Bi2Se3 (space group Pnma), neutral Se vacancy (site 2 of 3), 40-atom cell by PBE+D3(BJ) → mean radial displacement of the defect's first coordination shell (positive outward) -0.096 Å, maximum change in position of a host atom 0.277 Å
TiSiC2 (space group Cm) by HSE06 hybrid DFT → computed largest spacing between adjacent energy levels near the Fermi level 1.215 eV, computed highest occupied to lowest unoccupied eigenvalue gap 1.215 eV
ordered Sc0.75Al0.25N (space group #12), neutral N vacancy (V_N) (next to 2 Al and 4 Sc), 32-atom cell, from the pure elements by r2SCAN+D3(BJ) (remark: doubtful: it includes the strain energy of another functional's geometry) → formation energy E_f 3.99 eV
CdHg4S5 (space group I-4m2) by Stillinger-Weber (force field) (remark: without LO-TO splitting) → highest Γ-point phonon frequency 365 cm^-1
B27 TiSi, (001) surface, 7.5 Å film by DFT (PBE) → density of states within about 0.2 eV of the Fermi energy 1.076 states/eV per atom
MoSeTe (space group #187), Sb incorporated on the Te sublattice (Sb_Te), 1 in 8 by r2SCAN+D3(BJ) → substitution energy E_sub 1.15 eV
TiIrO4 (titanium iridium oxide) (space group #65), (010) surface, 12.9 Å film by r2SCAN meta-GGA → surface formation energy 1.05 J/m2
GaSe (gallium selenide), neutral Ga vacancy (V_Ga) in a sheet, 32-atom cell by DFT-LDA (remark: doubtful) → work function Φ 5.59 eV
intermetallic TiNbRu4Al2 (space group #166), (10-10) surface, 3.7 Å film by SevenNet-l3i5 (machine-learned potential) → surface formation energy 2.49 J/m2
In3P2Sb (space group P3m1), (11-20) surface, 4.3 Å film by revPBE → E_vac − E_CBM 3.27 eV
TaNSe (space group P4/nmm) by r2SCAN meta-GGA → bulk modulus B0 189 GPa
Mg3ICl5 (space group #157), neutral Cl interstitial (Cl_i), 27-atom cell by r2SCAN+D3(BJ) → maximum change in position of a host atom 0.690 Å
HfRu, (110) film, about 11 Å thick by r2SCAN meta-GGA → work function Φ 4.46 eV
Mo2WO9 (molybdenum tungsten oxide) (space group #164) by DFT (PBE) → V/N 14.0 Å³/atom
1T-SnS2, 2D slab, 1 layer by LDA (VWN) → computed electronic band gap 1.39 eV; vs measured: SnS2 (P-3m1): band gap 2.27 eV (monolayer)
Ga8TeSe3S4, 2D slab by HSE06 hybrid DFT → computed electronic band gap 2.91 eV
intermetallic AgCuIn4 (space group #97), (100) surface, 13.7 Å film by DFT (PBE) → density of states within about 0.2 eV of the Fermi energy 0.453 states/eV per atom
Pt (space group Fm-3m), (111) surface, 15.9 Å film by PET-OMAD-S (machine-learned potential) → surface formation energy 1.59 J/m2; vs measured: Pt (Fm-3m): mean surface energy 2.28 J/m² (at the melting point)
TaMoN (tantalum molybdenum nitride) (space group #129), (100) surface, 4.6 Å film by DFT (PBEsol) (remark: doubtful: it includes the strain energy of another functional's geometry) → surface formation energy 3.44 J/m2
Li4GeO4 (space group #63) by HSE06@PBE → computed electronic band gap 5.89 eV
ordered Zr0.5Ti0.5C (space group #59), (010) surface, 9.0 Å film by DFT (PBE) (remark: doubtful: it includes the strain energy of another functional's geometry) → surface formation energy 1.47 J/m2
PtNiGeSi (space group Pmc21), (110) surface, 9.1 Å film by DFT (PBEsol) → average nearest-neighbor distance 2.329 Å, vertical distance between the film's topmost and bottommost nuclei 8.099 Å, minimum atomic pair distance r_min 2.256 Å
La2IrAgSb2 (space group R3m), (11-20) surface, 4.7 Å film by DFT (PBE) → E_vac − E_CBM 2.74 eV
GaBAl6P8 (space group #1) by DFT-LDA → ΔEf -0.48 eV per atom